DFT results

DFT (PBEsol) predicts that the (110) face of CeN (#225) (film thickness 3.5 Å) has a WF of 2.3 eV.